- an O vacancy with 2 N in place of 2 O beside it near the interface of Al2O3 on Al0.25Ga0.75N(0001), 0.8 Å into the amorphous Al2O3 from interface 1, the Ga face, (0001), of Al0.25Ga0.75N against Al2O3: DFT-HSE06 (remark: one site in one model) net spin moment, q = +4 0.00 μB
- an Al vacancy near the interface of pseudomorphic Al0.25Ga0.75N on GaN(0001), 6.1 Å into the Al0.25Ga0.75N from interface 2, the N face, (000-1), of GaN against Al0.25Ga0.75N, at a site bonded to 4 N: DFT-HSE06 (remark: one site in one model) net spin moment, q = -3 0.00 μB, closest N–N distance across the vacancy at charge -3 3.50 angstrom
- H interstitial near the amorphous Al2O3/amorphous Si3N4 interface, 4.0 Å from interface 2 in a-Si3N4, bonded to 1 N for q = +1 and to 1 N for q = -1: DFT-HSE06 (remark: one site in one model) net spin moment, q = +1 0.00 μB, length of the shortest bond formed by the H atom, with N, charge state +1 1.012 angstrom, IAO charge of the H atom, charge state +1 0.34 e
- near-interface N_O in an a-Al2O3/a-InGaZnO4 stack, interface 2, depth 0.6 Å into a-InGaZnO4, CN(Al) = 1, CN(Ga) = 1, CN(In) = 1: DFT-HSE06 (remark: one site in one model) net spin moment, q = -1 0.00 μB, length of the shortest bond formed by the N atom, with Al, charge state -1 1.785 angstrom, IAO charge of the N atom, charge state -1 -1.05 e
- N on Si's site with added H near the interface of HfO2 on Si(001), 2.1 Å into the Si from interface 1, the upper (001) face of Si against HfO2: DFT-HSE06 (remark: one site in one model; its depth differs with its charge) net spin moment, q = +2 0.00 μB
- O vacancy with added Cl near the interface of nitrided SiO2 on the polar faces of 4H-SiC, 0.9 Å into the amorphous SiO2 from interface 1, the Si face, (0001), of 4H-SiC against nitrided SiO2: DFT-HSE06 (remark: one site in one model) net spin moment, q = +1 0.00 μB, length of the shortest bond formed by the Cl atom, with Si, charge state +1 2.183 angstrom, IAO charge of the Cl atom, charge state +1 -0.11 e
- interstitial N near the interface of amorphous HfO2 on amorphous In3GaZn2O8, 0.6 Å into the amorphous In3GaZn2O8 from interface 2, bonded to 2 O at charge +3, bonded to 2 Hf + 1 In + 1 O at charge -1: DFT-HSE06 (remark: one site in one model) net spin moment, q = +1 0.00 μB, length of the shortest bond formed by the N atom, with O, charge state +1 1.403 angstrom, IAO charge of the N atom, charge state +1 -0.27 e
- an As vacancy near the interface of pseudomorphic In0.5Al0.5As on In0.5Ga0.5As(001), 0.7 Å into the In0.5Ga0.5As from interface 1, at a site bonded to 1 Al + 1 Ga + 2 In: DFT-HSE06 (remark: one site in one model) net spin moment, q = +3 0.00 μB, closest In–In distance across the vacancy at charge +3 4.99 angstrom
- O vacancy near the interface of monoclinic ZrO2(001) on amorphous SiO2, 3.5 Å from interface 2 in a-SiO2, coordinated by 2 Si: DFT-HSE06 (remark: one site in one model) net spin moment, q = +2 0.00 μB, closest Si–Si distance across the vacancy at charge +2 4.49 angstrom
- C on O's site with added H near the interface of amorphous Al2O3 on β-Ga2O3(-201), 0.8 Å into the β-Ga2O3 from interface 1: DFT-HSE06 (remark: one site in one model; the passivant doesn't stay bonded at the defect; the defect moves or rebonds away from this site) net spin moment, q = +6 1 μB, highest Hirshfeld atomic spin density, on Ga, q = +6 0.23 μB
- As vacancy near the Al2O3/In0.5Ga0.5As(001) interface with As termination, 6.8 Å into the In0.5Ga0.5As from interface 1, the upper As-terminated (001) face of In0.5Ga0.5As against Al2O3, site bonded to 2 Ga + 2 In: DFT-HSE06 (remark: one site in one model) net spin moment, q = +3 0.00 μB, closest In–In distance across the vacancy at charge +3 5.00 angstrom
- interstitial O near the interface of HfO2 on Ge(001), 0.5 Å into the Ge from interface 1, the upper (001) face of Ge against HfO2, bonded to 2 Ge at charge +2, bonded to 1 Ge + 1 Hf at charge -2: DFT-HSE06 (remark: one site in one model; the defect moves or rebonds away from this site; its depth differs with its charge) net spin moment, q = -2 0.00 μB, length of the shortest bond formed by the O atom, with Ge, charge state -2 1.728 angstrom, IAO charge of the O atom, charge state -2 -0.82 e
- one Br atom on suspended 1H-MoS2 monolayer with a closest-spaced top–bottom pair of S vacancies, at the top of the permeation barrier: HSE06-D3(BJ) on r2SCAN+rVV10 geometries (remark: bonds of the sheet break open; new bonds form within the sheet) net magnetic moment 1 μB, largest counter-aligned local moment, magnitude within its PAW sphere 0.30 μB, magnitude of the largest atomic moment in its PAW sphere 1.06 μB, computed Eg at Γ (79-atom periodic sheet) 0.95 eV
- a Si dangling bond (backed by three O) with added S near the interface of SiO2 on Si0.75Ge0.25(110) strained to Si, 4.3 Å into the amorphous SiO2 from interface 2: DFT-HSE06 (remark: one site in one model) net spin moment, q = -1 0.00 μB, length of the shortest bond formed by the S atom, with Si, charge state -1 1.972 angstrom, IAO charge of the S atom, charge state -1 -0.76 e
- an O vacancy with added N near the interface of orthorhombic HfO2(100) on amorphous SiO2, 0.7 Å into the orthorhombic HfO2 from interface 1: DFT-HSE06 (remark: one site in one model; the defect moves or rebonds away from this site; its depth differs with its charge) net spin moment, q = +5 0.00 μB, length of the shortest bond formed by the N atom, with O, charge state +5 1.229 angstrom, IAO charge of the N atom, charge state +5 0.36 e
- Si_3≡Si• + NH2 near the Si2N2O/Si(001) interface, 1.0 Å deep in Si, measured from interface 2: DFT-HSE06 (remark: one site in one model; the passivant also bonds to other atoms; its depth differs with its charge) net spin moment, q = 0 0.00 μB